Q: What does DFT (r2SCAN) give for a pair made of magnesium replacing aluminum and nitrogen replacing oxygen in rhombohedral perovskite AlLaO3 (most favourable atomic arrangement for each defect charge) (remark: rough, as the host's stress is far from linear; one charge would lose its carrier to a band; not checked against measurements)?
A: The pressure coefficient of the transition level's height above the valence band (+4/+3) is -15 meV/GPa and the pressure coefficient of the transition level's depth below the conduction band (+4/+3) is 9 meV/GPa.